atomic Si on the Cu(100) surface, 1.7 Si atoms/nm², most stable site / rev-vdW-DF2 / height of Si above the clean surface's top atoms 1.45 Å / distance from Si to the nearest Cu 2.32 Å / Bader charge of Si 0.27 e